{"formula": "freestanding Hf0.5Zr0.5O2 membrane with (-111) faces and 6 cation layers, derived from the monoclinic P21/c polymorph", "case": "Hf and Zr in alternate planes, with 2 H2O taken up on each face, doped with 2 N for O and 1 O vacancy per 44 Å² cell, dopants in the outermost cation layer at the face with the higher vacuum level before doping", "xc": "r2SCAN+rVV10", "remark": "not checked against measurements; sensitive to the arrangement of H", "doping-induced shift in the vacuum-level offset (high-E_vac side minus low-E_vac side, as assigned before doping) [eV]": -0.85}
{"formula": "free-standing (111) slab of polar orthorhombic (Pca21) ZrO2 with 6 cation layers", "case": "polar axis c, with 1 × (OH⁻ added on the positive face and H⁺ added on the negative face), doped with 2 N for O and 1 O vacancy per 46 Å² cell, dopants in the outermost cation layer at the polarization's negative face", "xc": "r2SCAN+rVV10", "remark": "not checked against measurements; includes a lasting rearrangement of the host; sensitive to the arrangement of H", "change in vacuum-level discontinuity on dopant incorporation (surface with positive polarization charge minus surface with negative polarization charge) [eV]": -0.23}